* gas-phase dissociative electron attachment e⁻ + Nb(NMe2)2 → Nb(NMe2)⁻ + NMe2: PBE0-D3(BJ)//ωB97X-D3(BJ) (remark: not checked against measurements) Eth (thermochemical, 0 K) 3.07 eV